DFT-LDA gives the (110) surface of chalcopyrite CuGaSe2 [I-42d] (8.0 Å film) a CBM depth below vacuum of 4.36 eV. In experiments on CuGaSe2 (I-42d), the electron affinity is 4 eV.